| Formula | Space group | Theory | Result | experiment |
|---|---|---|---|---|
| KH2SeI | Pmma | r2SCAN+rVV10 shifted to the HSE06 gap | long-wavelength index of refraction 1.71; high-frequency dielectric constant 2.93; refractive index at 589 nm 1.75; long-wavelength refractive-index anisotropy 0.140; Δn at 589 nm 0.163; Abbe number V_d 23 | - |
| Rb2NaAsBr6 | P21/c | r2SCAN+rVV10 shifted to the HSE06 gap | long-wavelength index of refraction 2.03; high-frequency dielectric constant 4.10; refractive index at 589 nm 2.14; long-wavelength refractive-index anisotropy 0.005; Δn at 589 nm 0.005; Abbe number V_d 12 | - |
| fischesserite (Ag3AuSe2) | - | r2SCAN shifted to the HSE06 gap | long-wavelength index of refraction 3.39; high-frequency dielectric constant 11.5; refractive index at 589 nm 3.29; threshold energy for direct absorption of 1 per micrometer 1.02 eV; calculated absorption onset energy minus bandgap 0.13 eV; threshold energy for direct absorption of 10 per micrometer 1.57 eV | - |
| NiGeS3 | Amm2 | r2SCAN+rVV10 shifted to the HSE06 gap | long-wavelength index of refraction 2.36; high-frequency dielectric constant 5.57; refractive index at 589 nm 2.56; long-wavelength refractive-index anisotropy 0.372; Δn at 589 nm 0.447; threshold energy for direct absorption of 1 per micrometer 2.34 eV | - |
| TlFeW2O8 | P-3m1 | r2SCAN+U shifted to the HSE06 gap | long-wavelength index of refraction 1.94; high-frequency dielectric constant 3.76; refractive index at 589 nm 2.00; long-wavelength refractive-index anisotropy 0.029; Δn at 589 nm 0.029; Abbe number V_d 22 | - |
| Li2TeI6 | R-3 | r2SCAN shifted to the HSE06 gap + SOC | long-wavelength index of refraction 2.72; high-frequency dielectric constant 7.42; refractive index at 589 nm 3.69; long-wavelength refractive-index anisotropy 0.060; Δn at 589 nm 0.190; threshold energy for direct absorption of 1 per micrometer 2.15 eV | - |
| SrRuTeO6 | P312 | r2SCAN shifted to the HSE06 gap | long-wavelength index of refraction 2.14; high-frequency dielectric constant 4.58; refractive index at 589 nm 2.50; long-wavelength refractive-index anisotropy 0.342; Δn at 589 nm 0.842; threshold energy for direct absorption of 1 per micrometer 2.00 eV | - |
| SrSO4 | Cmcm | r2SCAN shifted to the HSE06 gap | long-wavelength index of refraction 1.59; high-frequency dielectric constant 2.52; refractive index at 589 nm 1.60; long-wavelength refractive-index anisotropy 0.031; Δn at 589 nm 0.032; Abbe number V_d 83 | SrSO4 (celestine, Pnma): size of the birefringence = 0.009 (at 589 nm, gamma minus alpha); SrSO4 (phase not stated): refractive index = 1.622 (orthorhombic) |
| FrK2At3 | P-3m1 | r2SCAN+rVV10 shifted to the HSE06 gap | long-wavelength index of refraction 1.82; high-frequency dielectric constant 3.30; refractive index at 589 nm 1.87; long-wavelength refractive-index anisotropy 0.011; Δn at 589 nm 0.014; Abbe number V_d 20 | - |
| TlPbI2Br | Cmcm | r2SCAN shifted to the HSE06 gap + SOC | long-wavelength index of refraction 2.52; high-frequency dielectric constant 6.33; refractive index at 589 nm 2.85; long-wavelength refractive-index anisotropy 0.212; Δn at 589 nm 0.367; threshold energy for direct absorption of 1 per micrometer 2.32 eV | - |
| C16H15AgN4O3S | P-1 | r2SCAN+rVV10 shifted to the HSE06 gap | long-wavelength index of refraction 1.77; high-frequency dielectric constant 3.14; refractive index at 589 nm 1.83; long-wavelength refractive-index anisotropy 0.142; Δn at 589 nm 0.179; Abbe number V_d 17 | - |
| La2Ag2O2TeSe | P4mm | r2SCAN shifted to the HSE06 gap | long-wavelength index of refraction 2.65; high-frequency dielectric constant 7.01; refractive index at 589 nm 2.93; long-wavelength refractive-index anisotropy 0.044; Δn at 589 nm 0.023; threshold energy for direct absorption of 1 per micrometer 2.14 eV | - |
| K2Ac2IrO7 | R-3c | r2SCAN shifted to the HSE06 gap | long-wavelength index of refraction 2.22; high-frequency dielectric constant 4.94; refractive index at 589 nm 2.74; long-wavelength refractive-index anisotropy 0.136; Δn at 589 nm 0.621; threshold energy for direct absorption of 1 per micrometer 2.06 eV | - |
| C11H15N5O3 | P-1 | r2SCAN+rVV10 shifted to the HSE06 gap | long-wavelength index of refraction 1.75; high-frequency dielectric constant 3.07; refractive index at 589 nm 1.80; long-wavelength refractive-index anisotropy 0.348; Δn at 589 nm 0.399; Abbe number V_d 18 | - |
| Mg2Si5N8 | Cc | r2SCAN shifted to the HSE06 gap | long-wavelength index of refraction 1.93; high-frequency dielectric constant 3.73; refractive index at 589 nm 1.96; long-wavelength refractive-index anisotropy 0.023; Δn at 589 nm 0.025; Abbe number V_d 46 | - |
| Y2Zr2S7 | Imm2 | r2SCAN shifted to the HSE06 gap | long-wavelength index of refraction 3.09; high-frequency dielectric constant 9.52; refractive index at 589 nm 3.25; long-wavelength refractive-index anisotropy 0.074; Δn at 589 nm 0.158; threshold energy for direct absorption of 1 per micrometer 1.07 eV | - |